Simulation summary

r²SCAN+rVV10//rev-vdW-DF2 predicts that the reaction Ir(EtCp)(chd)* + O* → Ir(chd)* + cyclo[C(CH2CH3)(O)CHCHCHCH]* on Ir(211) (chd: 1,3-cyclohexadiene) (remark: the same calculation in rev-vdW-DF2 missed its lab check; an adsorbate's ring lies on the surface, and has nearly left its metal; a much lower path may exist; only an estimate, as no saddle converged) has an activation barrier from the separately adsorbed reactants of 3.91 eV.

rev-vdW-DF2 gives the reaction cyclo[C(CHCH)CH(O)CHCHCH]* + O* → cyclo[C(CHC)CH(O)CHCHCH]* + OH* on Rh(100) (remark: this method missed its lab check) an activation barrier from the separately adsorbed reactants of 0.81 eV.

rev-vdW-DF2 predicts that Ru(CO)4* + O* → Ru(CO)3* + CO2* on Ru(0001) (10.1 O/nm² precoverage) (1.59 nm² cell) (remark: this method missed its lab check on clean surfaces' barriers; a ligand is bound by another atom than usual; the barrier may be too high, as the path starts above the reactants' lowest state; the barrier may be too low, as DFT didn't follow the whole path; DFT didn't follow the whole path) has an activation barrier from the separately adsorbed reactants of 2.20 eV.

RPBE//rev-vdW-DF2 predicts that (CH3)2NNH2* + O* → CH3N(CH2)NH2* + OH* on Mo(110) (10.7 O/nm² precoverage) (1.12 nm² cell) (remark: the layer rearranges into a higher form than its reference, and a lower one may exist; the layer has a lower arrangement that the search missed) has an activation barrier from the separately adsorbed reactants of 2.47 eV.